{"compound": "K2Co2O5", "space_group": "#64", "method": "r2SCAN+U+rVV10", "D_calc [g/cc]": 2.78, "energy above the lowest-energy combination of other phases [meV/atom]": 178}
{"compound": "HfGeBr4Cl2", "space_group": "#1", "method": "r²SCAN", "formation enthalpy [eV atom⁻¹]": -1.38}
{"compound": "Cs2Zn3Te4", "space_group": "#72", "system": "temperature: 300", "method": "Boltzmann equation in PET-MAD, on a structure that the potential relaxed and DFT didn't", "orientationally averaged κph at T = 300 K from the BTE with MLIP force constants [W/(m·K)]": 0.69, "phonon thermal conductivity in the direction of highest conductivity at 300 K from Boltzmann transport calculations with an ML potential [W/(m·K)]": 0.82, "lattice contribution to the thermal conductivity at 300 K, minimized over direction (Boltzmann equation, ML interatomic potential) [W/(m·K)]": 0.49, "ratio of κL along the most conductive direction to that along the least conductive at 300 K (Boltzmann transport, ML interatomic potential)": 1.69, "average lattice thermal conductivity without isotope scattering at 300 K from the Boltzmann transport equation with a machine-learned interatomic potential [W/(m·K)]": 0.70, "avg. phonon linewidth/frequency (300 K, BTE, ML potential) [%]": 3.12}
{"compound": "V4S7", "space_group": "#11", "method": "HSE06", "calculated band-gap energy [eV]": 0.00}
{"compound": "LiNiAl2", "space_group": "Fm-3m", "method": "r²SCAN", "ρph(300 K) along the best-conducting direction (r2SCAN) [micro-ohm cm]": 4.90, "resistivity anisotropy ρ_max/ρ_min (r2SCAN)": 1.00, "Ziman resistivity ρe-ph at T = 77 K (r²SCAN) [micro-ohm cm]": 0.43, "r2SCAN phonon-limited TCR at 300 K [% per K]": 0.414, "τ_Drude (300 K, r2SCAN) [fs]": 20.7, "r2SCAN plasma frequency [eV]": 6.94}
{"compound": "(NO)(B2F7)", "space_group": "#4", "system": "(11-1) face", "method": "r2SCAN+rVV10", "remark": "perhaps lowered by a distortion", "surface energy γ [J m-2]": 0.25}
{"compound": "In3SnO6", "space_group": "#146", "method": "r2SCAN, for the best-conducting or the mean polarisation", "photon energy at which the interband ε2 reaches 1 for the best-conducting or the mean polarization [eV]": 4.87, "Epl of the lowest plasmon mode (best-conducting or average polarization) [eV]": 1.80}
{"compound": "Be5Te3Se2", "space_group": "#119", "method": "HSE06", "calculated band-gap energy [eV]": 2.66}
{"compound": "NaBa3Nd3Si6O20", "space_group": "#40", "method": "r²SCAN", "K0 [GPa]": 92}
{"compound": "Pb2PoTe", "space_group": "#166", "method": "r2SCAN+rVV10", "D_calc [g/cc]": 8.86, "energy above the lowest-energy combination of other phases [meV/atom]": 3, "atomization energy per atom [eV atom⁻¹]": 3.20}
{"compound": "NaVWO6", "space_group": "#216", "method": "r2SCAN+U", "formation enthalpy [eV atom⁻¹]": -2.18}
{"compound": "Sb2Si2O7", "space_group": "Fdd2", "method": "r²SCAN", "calculated band-gap energy [eV]": 4.50}
{"compound": "As2Se2S", "space_group": "#12", "method": "r2SCAN+rVV10", "D_calc [g/cc]": 4.76, "energy above the lowest-energy combination of other phases [meV/atom]": 36, "atomization energy per atom [eV atom⁻¹]": 3.04}
{"compound": "gold monosulfide", "space_group": "#12", "system": "temperature: 600, bands: hse06, carriers: holes, doping: 19", "method": "strained cells' stresses (r2SCAN+rVV10)", "longitudinal modulus used as AMSET input [GPa]": 51}
{"compound": "YPt3B", "space_group": "#99", "method": "r²SCAN", "D_calc [g/cc]": 14.39, "energy above the lowest-energy combination of other phases [meV/atom]": -26, "atomization energy per atom [eV atom⁻¹]": 6.48, "density of states at the Fermi energy [per eV per atom]": 0.17}
{"compound": "LiAuAl2", "space_group": "#225", "method": "r²SCAN", "spin polarization of the current (negative for minority spin) [%]": 0.00, "lowest intraband plasma frequency over all polarization directions [eV]": 4.75, "largest plasma energy ħω_p along any direction [eV]": 4.75, "ρλ product [10⁻¹⁶ Ω m²]": 20.6, "ρ0λ along the optimal transport axis [10⁻¹⁶ Ω m²]": 20.6, "resistivity scaling figure of merit ρ0 × λ (worst axis) [10⁻¹⁶ Ω m²]": 20.6}